Calculated properties

- AlPS2Se2 (space group P1): RPA@r2SCAN ΔH_f -0.64 eV atom⁻¹
- trigonal Cu₂Ir (space group #164): rSCAN ΔH_f 0.06 eV atom⁻¹
- tetragonal AgAuGa₂Se₄ (space group #82): DFT-r2SCAN ΔH_f -0.46 eV atom⁻¹
- Ti2CuPb (space group P4/mmm): PET-OMat-S (machine-learned potential) ΔH_f -0.01 eV atom⁻¹
- tetragonal C₄Ta₃Zr (space group #139): AM05 ΔH_f -0.72 eV atom⁻¹
- rhombohedral CGeSi₈ (space group #160): r2SCAN+SOC ΔH_f 0.20 eV atom⁻¹
- InGa2AlAs4 (space group I-42m): DFT-r2SCAN ΔH_f -0.47 eV atom⁻¹
- V2Ag2C (space group R-3m): rMS-RPBEl ΔH_f -0.19 eV atom⁻¹
- trigonal STe₃Zn₄ (space group #156): PBEsol+D3(BJ) ΔH_f -0.40 eV atom⁻¹
- hexagonal AgCsSe (space group #194): PET-MAD-S 1.6 (machine-learned potential) ΔH_f -0.83 eV atom⁻¹
- monoclinic BiNbO₄ (space group #8): DFT-r2SCAN ΔH_f -2.22 eV atom⁻¹
- rhombohedral HgTe₂Zr (space group #166): DFT (LDA) (remark: doubtful: it includes the strain energy of another functional's geometry) ΔH_f -0.54 eV atom⁻¹
- cubic CuHf₂Mo (space group #225): SCAN ΔH_f -0.16 eV atom⁻¹
- CuNi2Co3 (space group P4/mmm): r2SCAN+rVV10 ΔH_f 0.03 eV atom⁻¹
- CaZn2AlSi (space group Imm2): DFT-HSE06 ΔH_f -0.32 eV atom⁻¹
- orthorhombic CaCuLaRu (space group #38): vdW-DF-C09 ΔH_f -0.08 eV atom⁻¹
- tetragonal Cd₃HgTi₄ (space group #139): BEEF-vdW ΔH_f 0.09 eV atom⁻¹
- Au2SiTe3 (space group Cmc21): r2SCAN+rVV10 ΔH_f 0.03 eV atom⁻¹
- monoclinic MgO₂V (space group #12): DFT-HSE06 ΔH_f -2.65 eV atom⁻¹
- rhombohedral GeSn₄Te₅ (space group #166): DFT-PBEsol ΔH_f -0.25 eV atom⁻¹
- tetragonal Ag₂PdY₃ (space group #123): DFT (LDA) (remark: doubtful: it includes the strain energy of another functional's geometry) ΔH_f -0.51 eV atom⁻¹
- tetragonal Ti₄W (space group #87): DFT-r2SCAN ΔH_f 0.04 eV atom⁻¹
- rhombohedral AsSb₃Se₄Te₂ (space group #160): rVV10 ΔH_f -0.14 eV atom⁻¹
- tetragonal MgRb₂S₄Si (space group #121): DFT-r2SCAN ΔH_f -1.37 eV atom⁻¹
- AgCd2AlS4 (space group I-42m): DFT-HSE06 ΔH_f -0.82 eV atom⁻¹
- MnCoRhSn (space group Pmmm): optB88-vdW (remark: doubtful: it includes the strain energy of another functional's geometry) ΔH_f -0.11 eV atom⁻¹
- tetragonal Ag₂AlCu₂ (space group #139): LDA+SOC (remark: doubtful: it includes the strain energy of another functional's geometry) ΔH_f -0.06 eV atom⁻¹
- tetragonal Al₂FeIr₂PtTi₂ (space group #115): DFT-r2SCAN ΔH_f -0.91 eV atom⁻¹
- TaNbC (space group P31m): GAM ΔH_f -0.22 eV atom⁻¹
- Ti3Cr2Si2C7 (space group R3m): SevenNet-l3i5 (machine-learned potential) ΔH_f 0.00 eV atom⁻¹
- soda niter (NNaO₃): DFT-PBEsol ΔH_f -1.06 eV atom⁻¹ [expt.: formation enthalpy -0.9705 eV/atom (hexagonal, 298 K)]
- NaICl2 (space group P63/mmc): DFT-PBEsol ΔH_f -1.09 eV atom⁻¹